{"formula": "SiGe3S4", "sg": "C2", "xc": "r2SCAN+D3(BJ)", "remark": "doubtful: the cell and its end members may not have kept one structure", "enthalpy of mixing ΔH_mix from the Imma end members SiS and GeS [meV/atom]": -0.098}